- Ba2GeBi2 (space group C2/m), (010) surface, 6.9 Å film: sX-LDA calculated band gap 0.29 eV
- Pd₃PtW₂ (110) surface (space group Pmm2, orthorhombic), 9.0 Å film: r2SCAN+SOC calculated band gap 0.00 eV
- MoW₂Nb₂Ta (010) surface (space group Amm2, orthorhombic), 9.0 Å film: SCAN+rVV10 calculated band gap 0.00 eV
- Sn₄PtIrCaSr (space group Amm2, orthorhombic): HISS+SOC calculated band gap 0.00 eV
- NiAgO₂, (001)-oriented film, about 7 Å thick (on the ordered crystal's own axes), with Na for the outermost Ag: HSE06 calculated band gap 0.00 eV
- Mg3TaPd4 (space group P4/mmm), (110) surface, 8.3 Å film: HSE12s calculated band gap 0.00 eV
- InLaOSe₂ (100) surface (space group P4/nmm, tetragonal), 8.2 Å film: HSE06 calculated band gap 2.38 eV
- Ga₃PAs₂ (100) surface (space group C2, monoclinic), 17.8 Å film: HSE06 calculated band gap 1.57 eV
- Ga₂IrLa₅ (100) surface (space group Pbam, orthorhombic), 19.8 Å film: HSE12s calculated band gap 0.00 eV
- ordered Sc₀.₂₅In₀.₂₅Al₀.₅N (space group C2/m, monoclinic): HSE06 calculated band gap 3.20 eV
- NbZr₂Te₆ (space group C2/m, monoclinic), 2D sheet, 1 layer: HISS calculated band gap 0.00 eV
- AlK₂F₆, (101̄0)-oriented film, about 10 Å thick (on the ordered crystal's own axes), with Rb for the outermost K: WC calculated band gap 0.00 eV
- Hg3S2Se (space group P3m1): HSEsol+SOC calculated band gap 0.23 eV
- TiNb2WCo2 (space group I4mm): HSEsol calculated band gap 0.00 eV
- Ba₂GeO₄ (space group P2₁/m, monoclinic): r²SCAN calculated band gap 4.59 eV
- alpha-cristobalite SiO₂ (001) surface, 12.3 Å film: HSE06 calculated band gap 5.53 eV; vs experimental value: bulk SiO2 (phase not stated): band gap = 9.0 eV (indirect)